RhCl(CO)₂(ads) → Rh(CO)₂(ads) + Cl(ads) on Rh(211) at a CO precoverage of 7.5 nm⁻², 1.07 nm² of surface per periodic cell by RPBE//rev-vdW-DF2 => energy barrier for the surface reaction from the adsorbed initial state 0.86 eV
reaction Ru(cymene)(chd)* → Ru(cyclo[C(CH(CH3)2)CHCHC(CH2)CHCH])(chd)* + H* on Ru(0001) precovered with 5.0 O per nm², 1.59 nm² cell, chd: 1,3-cyclohexadiene, cymene: p-cymene by RPBE//rev-vdW-DF2 (remark: the reactant is unbound in this method, so this means little) => energy barrier for the surface reaction from the adsorbed initial state 1.34 eV
H₂O₂* → OOH* + H* step on the (111) facet of Ir precovered with 1.9 hfac per nm², 1.61 nm² cell, hfac: hexafluoroacetylacetonate by r2SCAN+rVV10//rev-vdW-DF2 (remark: the same calculation in rev-vdW-DF2 missed its lab check on clean surfaces' barriers; an adsorbed state may be short-lived; the barrier may be far too high, as the path may not begin at the reactant's lowest pose; only an estimate, as no saddle converged; a reactant or product has no intact minimum; further bonds break past the saddle) => energy barrier for the surface reaction from the adsorbed initial state 0.77 eV
surface reaction SiH(CH₃)₃_ads → SiH(CH₃)₂_ads + CH₃_ads on Mo(110) with a Br precoverage of 5.3 × 10¹⁴ atoms/cm², 1.12 nm² of surface per periodic cell by RPBE//rev-vdW-DF2 (remark: the layer rearranges into a higher form than its reference, and a lower one may exist; only an estimate, as no saddle converged; the reactant is unbound in this method, so this means little) => energy barrier for the surface reaction from the adsorbed initial state 1.23 eV